Calculated properties

| compound | symmetry | case | method | result |
|---|---|---|---|---|
| C | Fd-3m | -1.5% uniaxial strain along [110], other dimensions held | GFN1-xTB (tight binding) | total energy per atom referenced to zero strain 5.069 meV/atom; uniaxial stress (+ tensile, − compressive) -19.72 GPa |
| monoclinic cadmium mercury zinc selenide Cd2Hg2ZnSe5 | Cm | (001)-plane biaxial strain: +1.5% | LDA | total energy per atom referenced to zero strain 1.992 meV/atom; average in-plane stress (tensile positive) 0.785 GPa |
| titanium nitride TiN | - | (111)-plane biaxial strain: -1% | PET-MAD-S 1.6 (machine-learned potential) | total energy per atom referenced to zero strain 2.643 meV/atom; average in-plane stress (tensile positive) -4.473 GPa |
| rhombohedral In4Al3As2Sb5 | R3m | under uniaxial strain of +1% in the [0001] direction | r2SCAN | total energy per atom referenced to zero strain 0.858 meV/atom; uniaxial stress (+ tensile, − compressive) 0.896 GPa |
| monoclinic scandium bismuth sulfide ScBiS2 | C2/c | under uniaxial strain of -2.4% in the [010] direction | MACE-MPA-0 (machine-learned potential) | total energy per atom referenced to zero strain 2.483 meV/atom; uniaxial stress (+ tensile, − compressive) -1.500 GPa |
| tetragonal ordered Ge0.5Si0.5O2 | I4_1md | under uniaxial strain of -2% in the [110] direction | rigid-ion Morse (force field) | total energy per atom referenced to zero strain 3.942 meV/atom; uniaxial stress (+ tensile, − compressive) -7.128 GPa |
| cubic scandium nickel arsenide ScNiAs | F-43m | (001)-plane biaxial strain: -0.5% | r2SCAN | total energy per atom referenced to zero strain 0.705 meV/atom; average in-plane stress (tensile positive) -1.230 GPa |
| monoclinic Si | C2/m | under uniaxial strain of +2% in the [100] direction | PBEsol | total energy per atom referenced to zero strain 2.958 meV/atom; uniaxial stress (+ tensile, − compressive) 2.337 GPa |
| orthorhombic cesium lead bromide CsPbBr3 | Cmcm | (010) plane strained biaxially by +3.6%, remaining dimensions unchanged | PBEsol | total energy per atom referenced to zero strain 12.93 meV/atom; average in-plane stress (tensile positive) 1.409 GPa |
| 8H-ZnS | P63mc | +0.8% biaxial strain in the (11-20) plane | Stillinger-Weber (force field) | total energy per atom referenced to zero strain 0.768 meV/atom; average in-plane stress (tensile positive) 0.776 GPa |
| rhombohedral SrZnC2O6 | R-3 | (10-10)-plane biaxial strain: +1.5% | WC | total energy per atom referenced to zero strain 1.844 meV/atom; average in-plane stress (tensile positive) 1.788 GPa |
| aluminum arsenide AlAs | - | (111) plane strained biaxially by +2%, remaining dimensions unchanged | r2SCAN+D4 | total energy per atom referenced to zero strain 10.52 meV/atom; average in-plane stress (tensile positive) 3.561 GPa |
| rhombohedral CsIF6 | R-3 | (10-10)-plane biaxial strain: +2% | r2SCAN | total energy per atom referenced to zero strain 1.324 meV/atom; average in-plane stress (tensile positive) 0.502 GPa |
| full-Heusler NbFe2Al | Fm-3m | (110)-plane biaxial strain: +2% | vdW-DF | total energy per atom referenced to zero strain 12.03 meV/atom; average in-plane stress (tensile positive) 6.925 GPa |
| Mg6SO3Se2 | P1 | +3% biaxial strain in the (100) plane | r2SCAN+rVV10 | total energy per atom referenced to zero strain 13.64 meV/atom; average in-plane stress (tensile positive) 4.128 GPa |
| tetragonal Ba2HFI2 | P-4m2 | under uniaxial strain of +1.6% in the [110] direction, other dimensions fixed | LDA | total energy per atom referenced to zero strain 1.344 meV/atom; uniaxial stress (+ tensile, − compressive) 1.155 GPa |